According to HSE, K_{Cs}^{0} in CsCu3K2Sb2 in #166 (calculated in a cell of 32 atoms) has a calculated max. energy gap near EF of 1.388 eV and a calculated E_LUMO − E_HOMO of 1.388 eV.

At the r²SCAN+SOC level, the CdSeTe4Zn4(11-20) surface in #160 (6.4 Å thin film) (remark: doubtful: it includes the strain energy of another functional's geometry) shows a surface energy σ of 0.30 J m⁻².

According to GGA-PBEsol, Zr_{Mg} in CMgN2 in #166 (1 out of 16) has a calculated max. energy gap near EF of 2.883 eV and a calculated E_LUMO − E_HOMO of 0.254 eV.

According to r²SCAN, an atomically thin sheet of CoC4N2H4Cl2 in #65 (3-layer) (remark: doubtful: the cells may be in different spin or electronic states, so their differences needn't come from the stated change) has a CBM depth below vacuum of 4.22 eV.